Formula	Case	Functional	Remark	Mass-weighted displacement ΔQ between charge states +1 and 0 [amu^½ Å]	Maximum atomic displacement between charge states +1 and 0 [angstrom]
diamond (C)	Ge-H pair (Ge_C–Hᵢ), μ_tot(q = +1) = 0 μB, μ_tot(q = 0) = 1 μB	HSE06 hybrid DFT	it has rearranged away from the named sites; the pair isn't bound at some charges	0.80	0.39